First-principles data

- ordered Ga0.25Al0.75Bi in P-4m2: r²SCAN (remark: without LO-TO splitting) top optical phonon 311 cm⁻¹
- Al2Si2S3O3 in P1: r²SCAN lattice constant a 5.245 Å, lattice constant b 5.269 Å, lattice constant c 6.048 Å, density 2.934 g/cm³, mean distance to the nearest neighbour 1.858 Å
- ordered Al0.25Ga0.75P0.25As0.5Sb0.25 in P1: GFN1-xTB (tight binding) longitudinal speed of sound in a polycrystal 4.648 km/s, transverse speed of sound in a polycrystal 2.496 km/s, elastic Debye temperature 287.3 K
- As2SeSCl2 in Pm: RPA@r²SCAN (remark: doubtful: the cell and its end members may not have kept one structure) energy of mixing from AsSCl and AsSeCl in the P21/m structure 3.484 meV/atom
- MoPt2 in Immm: HISS lowest optical phonon at the zone centre (negative if imaginary) 116.3 cm⁻¹
- ScZnAlO4 in Imma: r²SCAN (remark: doubtful) hole mass (harmonic mean over directions) 1.158 m_e
- Ga2Ge2O7 in Fd-3m: r²SCAN energy of formation -1.7 eV per atom
- HfTe2 in P-3m1, at 1 GPa: LDA (remark: without LO-TO splitting) top optical phonon 191 cm⁻¹
- Ba2Ga3Sn in Pmm2: rSCAN (remark: doubtful: it includes the strain energy of another functional's geometry) energy of formation -0.6 eV per atom
- BaPbSO6 in P312: LDA theoretical smallest direct gap 1.538 eV
- PbB2ZrS5O in P1: r²SCAN highest zone-centre vibration of the computed cell 1220 cm⁻¹, energy of mixing from PbB2ZrO6 and PbB2ZrS6 in the R-3 structure 3.796 meV/atom
- 2H delafossite CuAlO2, at 4 GPa: DD-RSH-CAM theoretical smallest direct gap 5.040 eV
- Zr2TaCN in C2: HSE12s density of states within about 0.2 eV of the Fermi level 0.267 states/eV per atom
- LaAgAs in P-6m2: PBEsol Drude plasma energy (along c) 3.449 eV, resistivity times mean free path, ρλ (mean over directions) 15.92 10⁻¹⁶ Ω m², resistivity times mean free path, ρλ (in the basal plane) 18.24 10⁻¹⁶ Ω m², resistivity times mean free path, ρλ (along c) 12.68 10⁻¹⁶ Ω m², Poisson's ratio (Hill average) 0.268, longitudinal speed of sound in a polycrystal 4.334 km/s
- Au2MgZn in P4/mmm, on the lattice of Au2AgZn: PBEsol (remark: doubtful) mean Fermi velocity 11.25 10⁵ m/s
- SrTi2C2 in I4/mmm, at the lattice parameters of SrMn2C2: PBEsol (remark: doubtful: it relaxed to a cell whose proportions differ from the given one's by over 8%) density of states within about 0.2 eV of the Fermi level 0.472 states/eV per atom